Simulation summary

r²SCAN predicts that an O atom (bonded to 2 In and 2 Zn; 3.16 Å from the defect) at interstitial H (charge -1; as a hydroxyl; nearest metals In at 2.5 Å, Zn at 2.6 Å, In at 2.8 Å, Zn at 2.8 Å and Zn at 2.8 Å) in low-density amorphous InGaZnO₄ (4.75 g/cm³) (remark: such values missed their lab check; a learned potential made the glass; metals trap two of the electrons, and in HSE06 such forms are almost never as stable as charge +1; includes a lasting rearrangement of the glass; the sign means little, as η is near 1) has a ¹⁷O QCC (C_Q) of -1.72 MHz and an EFG asymmetry parameter η of 0.92.

LAK on r²SCAN geometries predicts that an O atom (bonded to 2 Ga and 1 Zn; 2.67 Å from the defect) at interstitial H (charge -1; as a hydroxyl; nearest metals Zn at 2.4 Å, Zn at 2.5 Å, Zn at 2.8 Å, In at 2.9 Å and Ga at 2.9 Å) in amorphous In-Ga-Zn oxide (In:Ga:Zn = 1:3:2) (remark: such values missed their lab check; a learned potential made the glass; metals trap two of the electrons, and in HSE06 such forms are almost never as stable as charge +1) has a ¹⁷O QCC (C_Q) of 4.86 MHz.

r²SCAN gives an O atom (bonded to 2 In and 1 Ga; 1.86 Å from the defect) at interstitial H (charge -1; as a hydroxyl; nearest metals In at 2.4 Å, In at 2.5 Å, Ga at 2.9 Å, Ga at 2.9 Å and In at 3.1 Å) in amorphous oxide with a metal composition of In:Ga:Zn = 4:2:3 (remark: such values missed their lab check; a learned potential made the glass; it may ionize in a larger cell; metals trap two of the electrons, and in HSE06 such forms are almost never as stable as charge +1; includes a lasting rearrangement of the glass) a ¹⁷O QCC (C_Q) of 3.55 MHz and an EFG asymmetry parameter η of 0.65.

r²SCAN predicts that an O atom (bonded to 2 Ga at 1.79 to 1.81 Å) in amorphous In-Ga-Zn oxide (In:Ga:Zn = 1:2:1) (defect-free, quenched sample 4) (remark: such values missed their lab check; a learned potential made the glass) has a ¹⁷O QCC (C_Q) of -6.06 MHz and an EFG asymmetry parameter η of 0.64.

r²SCAN predicts that an O atom (of a hydroxyl; neighbours In at 2.20 Å (which has 5 O), In at 2.27 Å (6 O), In at 2.42 Å (6 O); H at 0.970 Å; 0.97 Å from the defect) at interstitial H (charge +1; as a hydroxyl; nearest metals In at 2.6 Å, In at 2.7 Å, In at 2.7 Å, Zn at 2.8 Å and Ga at 3.2 Å) in amorphous In-Ga-Zn oxide (In:Ga:Zn = 2:1:1) (remark: such values missed their lab check; a learned potential made the glass) has a ¹⁷O QCC (C_Q) of -6.21 MHz and an EFG asymmetry parameter η of 0.84.

r²SCAN gives an O atom (bonded to 2 In and 1 Ga; 2.84 Å from the defect) at interstitial H (charge -1; as H on metal; nearest metals In at 1.8 Å, In at 2.1 Å, Ga at 2.9 Å, In at 3.6 Å and In at 3.7 Å) in amorphous oxide with a metal composition of In:Ga:Zn = 10:1:1 (remark: such values missed their lab check; a learned potential made the glass; usually not the lowest form at this charge) a ¹⁷O QCC (C_Q) of 5.19 MHz and an EFG asymmetry parameter η of 0.23.

HSE06 on r²SCAN geometries predicts that an O atom (bonded to 3 In; 3.49 Å from the defect) at an O vacancy holding two H (charge +2; as one H on metal and a hydroxyl; the missing O was bonded to 3 In; nearest metals In at 2.0 Å, In at 2.3 Å, In at 2.6 Å, In at 2.9 Å and In at 3.3 Å) in amorphous In-Ga-Zn oxide (In:Ga:Zn = 5:1:6) (remark: such values missed their lab check; a learned potential made the glass) has a ¹⁷O QCC (C_Q) of 3.90 MHz.

LAK on r²SCAN geometries predicts that an O atom (bonded to 3 In and 1 Ga; 3.33 Å from the defect) at an O vacancy (charge +2; the missing O was bonded to 2 In and 1 Zn; nearest metals In at 2.1 Å, In at 2.4 Å, Zn at 2.7 Å, Ga at 3.1 Å and Zn at 3.4 Å) in amorphous oxide with a metal composition of In:Ga:Zn = 2:1:2 (remark: such values missed their lab check; a learned potential made the glass) has a ¹⁷O QCC (C_Q) of -1.21 MHz.

r²SCAN predicts that an O atom (bonded to 3 In and 1 Ga at 1.90 to 2.33 Å) in non-crystalline In-Ga oxide of metal composition In:Ga = 3:1 (defect-free, melt-quenched sample 3) (remark: such values missed their lab check; a learned potential made the glass) has a ¹⁷O QCC (C_Q) of -1.77 MHz and an EFG asymmetry parameter η of 0.61.

r²SCAN predicts that an O atom (bonded to 1 In, 1 Ga and 1 Zn; 3.28 Å from the defect) at an O vacancy holding one H (charge -1; as H on metal; the missing O was bonded to 1 In, 2 Ga and 1 Zn; nearest metals Zn at 1.5 Å, Ga at 1.8 Å, Ga at 2.1 Å, Zn at 2.6 Å and In at 3.6 Å) in amorphous In-Ga-Zn oxide (In:Ga:Zn = 2:3:1) (remark: such values missed their lab check; a learned potential made the glass; metals trap two of the electrons, and in HSE06 such forms are almost never as stable as charge +1) has a ¹⁷O QCC (C_Q) of 5.56 MHz and an EFG asymmetry parameter η of 0.39.

HSE06 on r²SCAN geometries predicts that an O atom (bonded to 4 Ga; 2.41 Å from the defect) at interstitial H (charge +1; as a hydroxyl; nearest metals Ga at 2.3 Å, Ga at 2.4 Å, Ga at 2.5 Å, Ga at 2.7 Å and Ga at 3.1 Å) in Ga₂O₃ (amorphous) (remark: such values missed their lab check; a learned potential made the glass; the sign means little, as η is near 1) has a ¹⁷O QCC (C_Q) of -1.92 MHz.

LAK on r²SCAN geometries gives an O atom (bonded to 4 Zn; 3.86 Å from the defect) at an O vacancy (charge +2; the missing O was bonded to 2 In and 2 Zn; nearest metals In at 1.6 Å, Zn at 2.8 Å, In at 2.8 Å, Zn at 3.2 Å and Zn at 3.2 Å) in non-crystalline In-Zn oxide of metal composition In:Zn = 1:3 (remark: such values missed their lab check; a learned potential made the glass; includes a lasting rearrangement of the glass) a ¹⁷O QCC (C_Q) of -1.37 MHz.

LAK on r²SCAN geometries gives an O atom (bonded to 2 In and 2 Zn; 3.47 Å from the defect) at an O vacancy holding one H (charge -1; as H on metal; the missing O was bonded to 2 In, 1 Ga and 1 Zn; nearest metals Ga at 2.0 Å, In at 2.2 Å, In at 2.2 Å, Zn at 2.3 Å and In at 3.4 Å) in amorphous In-Ga-Zn oxide (In:Ga:Zn = 5:1:3) (remark: such values missed their lab check; a learned potential made the glass; it may ionize in a larger cell; metals trap two of the electrons, and in HSE06 such forms are almost never as stable as charge +1) a ¹⁷O QCC (C_Q) of 2.45 MHz.

r²SCAN gives an O atom (bonded to 4 In; 2.90 Å from the defect) at an O vacancy (charge 0; the missing O was bonded to 3 In and 1 Zn; nearest metals Zn at 1.9 Å, In at 2.0 Å, In at 2.1 Å, In at 2.3 Å and In at 3.7 Å) in amorphous oxide with a metal composition of In:Ga:Zn = 4:1:1 (remark: such values missed their lab check; a learned potential made the glass; it may ionize in a larger cell) a ¹⁷O QCC (C_Q) of 1.09 MHz and an EFG asymmetry parameter η of 0.67.

r²SCAN gives an O atom (bonded to 1 In and 2 Ga at 1.85 to 2.15 Å) in amorphous In-Ga oxide (In:Ga = 1:1) (defect-free, quenched sample 2) (remark: such values missed their lab check; a learned potential made the glass) a ¹⁷O QCC (C_Q) of 3.47 MHz and an EFG asymmetry parameter η of 0.77.

LAK on r²SCAN geometries gives an O atom (bonded to 1 In and 3 Zn; 2.58 Å from the defect) at an O vacancy holding two H (charge 0; as two H on metals; the missing O was bonded to 2 In and 2 Zn; nearest metals Zn at 2.1 Å, Zn at 2.2 Å, In at 2.2 Å, In at 2.5 Å and Zn at 3.5 Å) in amorphous oxide with a metal composition of In:Ga:Zn = 1:1:2 (remark: such values missed their lab check; a learned potential made the glass) a ¹⁷O QCC (C_Q) of 0.77 MHz.